Calculated properties

At the MACE-MPA-0 (machine-learned potential) level, tetragonal NbTaC2 (space group P4/mmm) shows an elastic stiffness coefficient c44 of 165.3 GPa, a Voigt-Reuss-Hill Poisson ratio ν_VRH of 0.268, a longitudinal wave velocity of the polycrystalline aggregate of 7.577 km s⁻¹, an aggregate shear-wave velocity V_S of 4.268 km s⁻¹ and a Debye temperature derived from elastic moduli of 629.8 K. According to MACE-MPA-0+D3(BJ) (machine-learned potential), trigonal Ga4Te2SeS (space group P3m1) has an elastic stiffness coefficient c44 of 13.19 GPa and a Voigt-Reuss-Hill Poisson ratio ν_VRH of 0.249. According to CHGNet 0.3.0 (machine-learned potential), wurtzite cadmium oxide has an elastic stiffness coefficient c44 of 18.95 GPa, a Voigt-Reuss-Hill Poisson ratio ν_VRH of 0.420, a longitudinal wave velocity of the polycrystalline aggregate of 4.277 km s⁻¹, an aggregate shear-wave velocity V_S of 1.589 km s⁻¹ and a Debye temperature derived from elastic moduli of 208.4 K. Measurements on CdO (NaCl structure, Fm-3m) find a Debye temperature of 255 K (diffraction, divalent-ion scattering factors, X-ray Debye-Waller factors). At the PET-MAD-S 1.6 (machine-learned potential) level, trigonal AuScSe2 (space group P3m1) shows an elastic stiffness coefficient c44 of 7.77 GPa.